We ran HSE06 on ZrGeO4 (P4/nbm) (+2% biaxial strain in the (001) plane) (remark: doubtful) and found that its hole effective mass m_h* harmonically averaged over directions is 1.020 m₀.
We ran MGGAC on MgGeP2 (I-42d) (+3% biaxial strain in the (001) plane) and found that its hole effective mass m_h* harmonically averaged over directions is 0.354 m₀ and its median optical excitation energy is 5.309 eV.
We ran MGGAC on tetragonal BaAgPSe4 (I-4, no. 82) (remark: doubtful) and found that its hole effective mass m_h* harmonically averaged over directions is 2.437 m₀.
When CaS2 (C2/c) is calculated with PBEsol, the hole effective mass m_h* harmonically averaged over directions is 0.979 m₀.
When triclinic C4H6N2O4 (P-1, no. 2) (1 GPa) is calculated with LDA (remark: doubtful), the hole effective mass m_h* harmonically averaged over directions is 3.204 m₀.
When trigonal Hf2Sn3S10 (P-3m1, no. 164) is calculated with MS-B86bl, the hole effective mass m_h* harmonically averaged over directions is 1.061 m₀.
We ran AM05 on hexagonal strontium nickelate (P6_3/mmc, no. 194) (under biaxial strain of +1.6% in the (11-20) plane) (remark: doubtful) and found that its hole effective mass m_h* harmonically averaged over directions is 3.295 m₀.
When monoclinic Bi6S2Se2Te5 (C2/m, no. 12) is calculated with rev-vdW-DF2, the hole effective mass m_h* harmonically averaged over directions is 0.167 m₀.
When triclinic C3Se8 (P-1, no. 2) is calculated with rVV10, the hole effective mass m_h* harmonically averaged over directions is 0.993 m₀, the arithmetic mean of the Voigt and Reuss shear moduli is 6.68 GPa, the Young's modulus (Voigt–Reuss–Hill average) is 17.85 GPa and the VRH Poisson's ratio is 0.336.
When monoclinic Sc6InBAl4N12 (Cm, no. 8) is calculated with r2SCAN, the hole effective mass m_h* harmonically averaged over directions is 0.683 m₀.
We ran r²SCAN+D3(BJ) on monoclinic HfZr2S3Se3 (Cm, no. 8) (under biaxial strain of +1.6% in the (001) plane) and found that its hole effective mass m_h* harmonically averaged over directions is 0.735 m₀, its energy relative to the unstrained structure is 5.645 meV per atom and its avg. in-plane stress (+ = tension) is 2.365 GPa.
When Ag3LaGa2O6 (C2/m) (+2% uniaxial strain along [100], other dimensions held) is calculated with r2SCAN (remark: doubtful), the hole effective mass m_h* harmonically averaged over directions is 1.402 m₀.